First-principles data

otherwise H-saturated Si(110) surface, those unreacted Si-H bonds that were held in place (8 per cell) around the step AsH3(g) → AsH2* + H* (at two bonded surface atoms (bare Si and bare Si)), lateral cell size 1.3 nm² by finite-field PBEsol (remark: not checked against measurements; the product may have lower forms; each bond is taken as a local mode) → summed infrared intensity of their stretches (after the step, field normal to the surface) 49 km/mol